DFT results

DFT-PBE run on Ni4GeSi3 (Pm) (remark: doubtful: it includes the strain energy of another functional's geometry) finished: formation energy = -0.40 eV per atom
DFT-PBE run on Sn2FeMnCo (Pbcm) finished: formation energy = 0.18 eV per atom
DFT-PBEsol run on Hf2SrBaO6 (Fm-3m) finished: formation energy = -3.48 eV per atom
LAK run on IrPd2PtSi4 (Pm) (remark: doubtful: it includes the strain energy of another functional's geometry) finished: formation energy = -0.51 eV per atom
WC run on CSiO4 (F222) (remark: doubtful: it includes the strain energy of another functional's geometry) finished: formation energy = -1.74 eV per atom
DFT-PBE run on Ni2Tm5Sb (I4/mcm) finished: formation energy = -0.56 eV per atom
DFT-PBEsol run on TaHfPb2O6 (P4/mmm) finished: formation energy = -2.38 eV per atom
MS2 run on LiCaAs (P-62m) (remark: doubtful: it includes the strain energy of another functional's geometry) finished: formation energy = -1.10 eV per atom